At the r2SCAN level, a Zn atom (bonded to 4 O; 2.26 Å from the defect) at an O vacancy (charge +2; the missing O was bonded to 1 Ga and 3 Zn; nearest metals Ga at 1.8 Å, Zn at 2.2 Å, Zn at 2.3 Å, Zn at 2.3 Å and Zn at 3.1 Å) in a-Ga-Zn-O (cation ratio Ga:Zn = 1:2) (remark: such values missed their lab check; a learned potential made the glass) shows a ⁶⁷Zn C_Q of 45.0 MHz and an asymmetry parameter η of the electric field gradient tensor of 0.23. According to LAK on r2SCAN geometries, a Zn atom (bonded to 5 O; 3.68 Å from the defect) at an O vacancy holding one H (charge +1; as H on metal; the missing O was bonded to 1 Ga and 2 Zn; nearest metals Zn at 1.8 Å, Ga at 1.8 Å, Ga at 2.8 Å, Zn at 2.9 Å and Zn at 3.4 Å) in amorphous multicomponent oxide with In, Ga and Zn cations in a mole ratio of 1:3:6 (remark: such values missed their lab check; a learned potential made the glass) has a ⁶⁷Zn C_Q of 18.1 MHz. At the HSE06 on r2SCAN geometries level, a Zn atom (bonded to 4 O; 3.75 Å from the defect) at interstitial H (charge -1; as H on metal; nearest metals Zn at 1.6 Å, In at 1.9 Å, Zn at 2.2 Å, In at 3.2 Å and In at 3.2 Å) in a-In-Zn-O (cation ratio In:Zn = 1:1) (remark: such values missed their lab check; a learned potential made the glass; usually not the lowest form at this charge) shows a ⁶⁷Zn C_Q of 36.0 MHz. According to r2SCAN, a Zn atom (bonded to 4 O; 3.96 Å from the defect) at an O vacancy (charge 0; the missing O was bonded to 1 Ga and 2 Zn; nearest metals Zn at 1.6 Å, Zn at 1.6 Å, Ga at 2.4 Å, Zn at 2.7 Å and Zn at 2.8 Å) in a-Ga-Zn-O (cation ratio Ga:Zn = 1:5) (remark: such values missed their lab check; a learned potential made the glass) has a ⁶⁷Zn C_Q of 22.8 MHz and an asymmetry parameter η of the electric field gradient tensor of 0.59. At the LAK on r2SCAN geometries level, a Zn atom (bonded to 4 O at 1.95 to 2.00 Å) (the higher in coupling of 2 such) in a-In-Zn-O (cation ratio In:Zn = 1:3) (no defects, quench #7) (remark: such values missed their lab check; a learned potential made the glass) shows a ⁶⁷Zn C_Q of 17.4 MHz. At the r2SCAN level, a Zn atom (bonded to 5 O; 3.47 Å from the defect) at interstitial H (charge -1; as a hydroxyl; nearest metals Zn at 2.5 Å, In at 2.6 Å, Zn at 2.9 Å, In at 2.9 Å and Zn at 3.4 Å) in amorphous multicomponent oxide with In, Ga and Zn cations in a mole ratio of 1:1:4 (remark: such values missed their lab check; a learned potential made the glass; metals trap two of the electrons, and in HSE06 such forms are almost never as stable as charge +1; includes a lasting rearrangement of the glass) shows a ⁶⁷Zn C_Q of -17.5 MHz and an asymmetry parameter η of the electric field gradient tensor of 0.65. At the LAK on r2SCAN geometries level, a Zn atom (bonded to 5 O; 3.96 Å from the defect) at an O vacancy holding two H (charge +2; as one H on metal and a hydroxyl; the missing O was bonded to 4 Zn; nearest metals Zn at 1.9 Å, Zn at 1.9 Å, Zn at 2.0 Å, Zn at 2.0 Å and Ga at 3.6 Å) in amorphous multicomponent oxide with In, Ga and Zn cations in a mole ratio of 5:1:6 (remark: such values missed their lab check; a learned potential made the glass; the sign means little, as η is near 1) shows a ⁶⁷Zn C_Q of 14.1 MHz. According to LAK on r2SCAN geometries, a Zn atom (bonded to 4 O; 2.88 Å from the defect) at an O vacancy holding one H (charge -1; as H on metal; the missing O was bonded to 2 In, 1 Ga and 1 Zn; nearest metals Ga at 1.6 Å, In at 2.1 Å, In at 2.2 Å, Zn at 2.9 Å and Zn at 3.0 Å) in amorphous multicomponent oxide with In, Ga and Zn cations in a mole ratio of 3:2:1 (remark: such values missed their lab check; a learned potential made the glass; it may ionize in a larger cell; metals trap two of the electrons, and in HSE06 such forms are almost never as stable as charge +1) has a ⁶⁷Zn C_Q of -15.3 MHz. At the LAK on r2SCAN geometries level, a Zn atom (bonded to 4 O at 1.86 to 2.14 Å) in a-Ga-Zn-O (cation ratio Ga:Zn = 2:1) (no defects, quench #7) (remark: such values missed their lab check; a learned potential made the glass) shows a ⁶⁷Zn C_Q of -26.7 MHz. At the r2SCAN with semicore states level, a Zn atom (bonded to 4 O at 1.88 to 2.06 Å) in a-In-Zn-O (cation ratio In:Zn = 1:2) (no defects, quench #4) (remark: such values missed their lab check; a learned potential made the glass) shows a ⁶⁷Zn C_Q of -18.1 MHz. According to LAK on r2SCAN geometries, a Zn atom (bonded to 4 O; 3.74 Å from the defect) at an O vacancy holding one H (charge +1; as H on metal; the missing O was bonded to 3 In and 1 Zn; nearest metals In at 2.1 Å, Zn at 2.4 Å, In at 2.6 Å, In at 2.7 Å and In at 3.0 Å) in a-In-Zn-O (cation ratio In:Zn = 2:1) (remark: such values missed their lab check; a learned potential made the glass; includes a lasting rearrangement of the glass) has a ⁶⁷Zn C_Q of 24.4 MHz. According to HSE06 on r2SCAN geometries, a Zn atom (bonded to 4 O; 3.45 Å from the defect) at an O vacancy holding one H (charge +1; as H on metal; the missing O was bonded to 2 Ga and 1 Zn; nearest metals Ga at 1.8 Å, Ga at 2.7 Å, Zn at 3.0 Å, Zn at 3.5 Å and Ga at 3.6 Å) in amorphous Ga-Zn oxide (Ga:Zn = 1:1) (remark: such values missed their lab check; a learned potential made the glass) has a ⁶⁷Zn C_Q of 16.9 MHz. According to r2SCAN with semicore states, a Zn atom (bonded to 5 O at 1.99 to 2.14 Å) in a-In-Zn-O (cation ratio In:Zn = 1:5) (no defects, quench #4) (remark: such values missed their lab check; a learned potential made the glass) has a ⁶⁷Zn C_Q of -9.6 MHz. At the LAK on r2SCAN geometries level, a Zn atom (bonded to 4 O at 1.90 to 2.06 Å) in amorphous multicomponent oxide with In, Ga and Zn cations in a mole ratio of 4:1:1 (no defects, quench #5) (remark: such values missed their lab check; a learned potential made the glass) shows a ⁶⁷Zn C_Q of -22.8 MHz. According to HSE06 on r2SCAN geometries, a Zn atom (bonded to 4 O; to 5 O without the defect; 2.71 Å from the defect) at an O vacancy holding one H (charge +1; as H on metal; the missing O was bonded to 2 Ga and 1 Zn; nearest metals Ga at 1.7 Å, Ga at 2.2 Å, Zn at 2.7 Å, Ga at 2.9 Å and Ga at 3.5 Å) in amorphous In-Ga-Zn oxide (In:Ga:Zn = 1:4:1) (remark: such values missed their lab check; a learned potential made the glass) has a ⁶⁷Zn C_Q of 27.0 MHz. At the LAK on r2SCAN geometries level, a Zn atom (bonded to 4 O; 3.09 Å from the defect) at interstitial H (charge +1; as a hydroxyl; nearest metals Zn at 2.5 Å, In at 2.7 Å, Zn at 3.0 Å, Zn at 3.1 Å and Ga at 3.4 Å) in low-density non-crystalline InGaZnO₄ (mass density 5.24 g/cm³) (remark: such values missed their lab check; a learned potential made the glass; includes a lasting rearrangement of the glass) shows a ⁶⁷Zn C_Q of 25.4 MHz.